{"compound": "breakdown of CHCHCHCHC already adsorbed on ruthenium (0001) into CHCHCHC* and CH*", "method": "optB88-vdW//rev-vdW-DF2", "remark": "not checked against measurements", "energy change of the surface reaction, each species adsorbed on its own [eV]": -0.11}
{"compound": "clean (110) facet of Mo", "system": "reaction Mo(CO)6 → Mo(CO)5* + CO* at a full inhibitor layer of 2,2,6,6-tetramethyl-3,5-heptanedione (enol) (bound by Hthd → C11H19O2* + ½ H2; 1.3 per nm²), less one molecule per cell,, in-plane cell area 1.54 nm²", "method": "rev-vdW-DF2//r²SCAN+rVV10", "remark": "not checked against measurements", "reaction energy from the separated reactants to the adsorbed products [eV]": -5.21}